| Crystal | Space group | Case | Functional | Remark | Result | expt. |
|---|---|---|---|---|---|---|
| ordered Hf$_{0.6}$Ti$_{0.4}$C | Immm | neutral C vacancy (V$_{C}$) (site 3 of 3), vs. pure elements, 30 atoms/cell | r2SCAN+SOC | doubtful: it includes the strain energy of another functional's geometry | energy of formation 0.67 eV | - |
| Pd$_{2}$AsTe (11$\bar{2}$0) surface | P$\bar{6}$m2 | 9.9 Å thick | HSE06 | - | calculated band gap 0.00 eV | - |
| Al$_{2}$ScN$_{3}$ | P3m1 | neutral Al vacancy (V$_{Al}$) (site 2 of 4), calculated in a cell of 48 atoms | PBEsol | - | calculated maximum bandgap in the neighbourhood of the Fermi energy 1.545 eV; calculated gap between the highest occupied and lowest unoccupied levels 0.124 eV | - |
| VTaNa$_{2}$Se$_{4}$ | P$\bar{6}$m2 | - | PBEsol | - | ΔH$_{f}$ -0.93 eV per atom | - |
| BeO (beryllium monoxide) | F$\bar{4}$3m | (110) facet, 10.8 Å thick | PBEsol | - | EA 1.43 eV | BeO (P63mc): electron affinity 1.5 eV |
| IrKS$_{2}$ | R3m | - | r2SCAN+SOC | - | harmonic mean of the directional hole effective masses 1.107 m0 | - |
| TiIr4Al5 | P4/mmm | (110) surface, 6.2 Å film | PBEsol | - | surface energy σ 2.21 J m-2 | - |
| GaIn$_{3}$NAs$_{3}$ | Cm | - | PBEsol | without LO-TO splitting | highest-frequency Γ mode without LO–TO splitting 507 1/cm | - |